rVV10 run on Cu₂Sb₂Se₅ (space group C2/m) finished: atomic volume = 25.9 Å3/atom
MS-PBEl run on ordered Ge₀.₄Si₀.₆ (space group C2/c), (110) face, 9.3 Å film, hydrogen-capped finished: IP = 4.88 eV